Compound & Space group & Functional & Volume per atom [Å^3/atom] \\
\hline
Cd3 Se1 Te3 Zn1 & Amm2, no. 38 & Stillinger-Weber (force field) & 30.9 \\